Simulation summary

Calculations on Mo substituting for Co in Co2AlSi2 (space group P-3m1) (5.56% Mo) with DFT (PBEsol) yield a density of states within about 0.4 eV of the Fermi energy of 0.399 states/eV per atom. Calculations on Ga6Al4P8SbAs (space group Pm) with mBEEF (remark: doubtful: it includes the strain energy of another functional's geometry) yield an E_form of -0.52 eV atom⁻¹. With r2SCAN meta-GGA, we obtain for the neutral Al vacancy (next to 6 Ni) in AlAuNiHf (space group P-3m1) (32-atom host supercell, chemical potentials taken from the elemental phases) a defect formation enthalpy ΔHf of 3.57 eV. With DFT-LDA, we obtain for the (0 0 1) surface of Sn4Cu2Ni (space group C2/m) (5.1 Å thick film) a computed band gap Eg of 0.00 eV.